Computed values

We ran r²SCAN on La₆Mg₂₂Al (Fm-3m, cubic) and found that its root-mean-square displacement of La along one axis at 0 K is 0.045 Å, its root-mean-square displacement of Mg along one axis at 0 K is 0.064 Å and its root-mean-square displacement of Al along one axis at 0 K is 0.069 Å.

When CaCuN (P4₂/mmc, tetragonal) is calculated with r²SCAN, the wavenumber ν̃ of the most intense IR line is 726 cm-1, the integrated molar absorption coefficient of the strongest IR band is 1814 km/mol, the summed IR intensity ΣI_IR is 2678 km/mol and the highest longitudinal-optic (LO) polar mode frequency is 784 cm-1.

We ran r²SCAN on BeP₂ (P2₁/c, monoclinic) (temperature: 600 K) and found that its phonon frequency at which cumulative κ_lat reaches 50% of the total is 92 cm-1 and its phonon frequency at which cumulative κ_lat reaches 90% of the total is 181 cm-1.

We ran PBEsol + spin-orbit coupling on Hf6RhSb2 (P-62m) and found that its plasma frequency is 3.4 eV, its rms Fermi velocity √⟨v_F²⟩ is 0.40 ×10⁶ m/s, its N(EF) for both spins is 0.55 per eV per atom, its electron–phonon coupling constant λ is 0.37, its electron-phonon coupling parameter for transport is 0.44 and its median phonon energy weighted by α_tr²F(ω)/ω is 11 meV.

We ran r2SCAN+U on RbVO(PO4) (P212121) and found that its avg. on-site spring constant k of Rb is 40 N/m, its avg. on-site spring constant k of V is 586 N/m, its avg. on-site spring constant k of P is 1006 N/m and its avg. on-site spring constant k of O is 332 N/m.

When LaCu₂O₄ (C2/c, monoclinic) is calculated with r²SCAN, the root-mean-square displacement of La along one axis at 298 K is 0.070 Å, the root-mean-square displacement of Cu along one axis at 298 K is 0.070 Å and the root-mean-square displacement of O along one axis at 298 K is 0.082 Å.

When K₂Ba₃Cu₂Sb₂S₁₀ (C2/m, monoclinic) is calculated with r2SCAN and r2SCAN+rVV10, the highest longitudinal-optic (LO) polar mode frequency is 409 cm-1.

We ran r2SCAN + spin-orbit coupling on holes in Ba2PtH6 (Cmce) and found that its Seebeck coefficient (1e+18 cm⁻³ doping, 600 K) is 769 μV/K, its Seebeck coefficient (1e+19 cm⁻³ doping, 600 K) is 570 μV/K, its Seebeck coefficient (1e+20 cm⁻³ doping, 600 K) is 371 μV/K and its Seebeck coefficient (1e+21 cm⁻³ doping, 600 K) is 165 μV/K.

When SrBiO(AsO₄) (P-1, triclinic) is calculated with r²SCAN, the vibrational contribution to the free energy at 50 K is 62 meV atom⁻¹, the vibrational contribution to the free energy at 100 K is 59 meV atom⁻¹, the vibrational contribution to the free energy at 200 K is 46 meV atom⁻¹, the vibrational contribution to the free energy at 298 K is 25 meV atom⁻¹, the vibrational contribution to the free energy at 600 K is -76 meV atom⁻¹ and the vibrational contribution to the free energy at 1000 K is -265 meV atom⁻¹.

We ran r²SCAN on PtGaTaO₆ (P4₂nm, tetragonal) (temperature: 600 K) and found that its κL,a is 6.5 W/m·K, its lattice thermal conductivity along [010] is 6.5 W/m·K and its LTC along the c-axis is 6.7 W/m·K.

We ran HSE06 + spin-orbit coupling on Cd2OSe (I-42d) and found that its undoped a-axis Seebeck coefficient at 600 K is -630 μV/K, its undoped a-axis Seebeck coefficient at 900 K is -418 μV/K, its Seebeck coefficient along c at zero doping and T = 600 K is -500 μV/K and its Seebeck coefficient along c at zero doping and T = 900 K is -350 μV/K.

When Ag₄TiTe₄ (I-42m, tetragonal) is calculated with r2SCAN and r2SCAN+rVV10, the static dielectric constant is 11.

We ran r2SCAN+U on AgMn₃O₈ (C2/m, monoclinic) (temperature: 600 K) and found that its intragranular κ_lat along the a axis (grain size 100 nm) is 1.9 W/m·K, its lattice thermal conductivity along the b axis within a single 100 nm grain is 2.5 W/m·K and its lattice thermal conductivity along the c axis within a single 100 nm grain is 1.5 W/m·K.

When Ca₂PtO₄ (Pbam, orthorhombic) is calculated with HSE06, the clamped-ion dielectric permittivity ε(∞) is 4.47, the refr. index is 2.11, the birefringence magnitude is 0.375, the R (below Eg) is 0.128 and the αe is 11.2 Å³ per formula unit.

We ran r²SCAN on RbPbIO₆ (P6₃22, hexagonal) (remark: signs depend on the cell's orientation) and found that its linear EO (Pockels) coefficient r41 is 0.74 pm/V.

When holes in Sr₂GaGeN (P2₁/m, monoclinic) is calculated with r2SCAN + spin-orbit coupling (remark: The undoped crystal's own electrons and holes change the coefficient by 10 μV/K or more up to 10¹⁸ per cm³ at 300 K, up to 10¹⁹ at 600 K and up to 10²⁰ at 900 K, and the second set's often at heavier doping and lower temperature too. Those values hang on the gap, and on giving electrons and holes the same relaxation time. r2SCAN usually makes a gap too narrow. HSE06 gives these bands a gap of 0.50 eV), the maximum power factor per unit relaxation time (PF/τ) for Seebeck magnitudes ≥ 100 μV/K at 300 K is 8.7 ×10¹⁰ W/(m K² s).